In5P4Sb (I-4)
functional: HSE06@PBE
computed lowest direct band-gap energy E_dir: 1.025 eV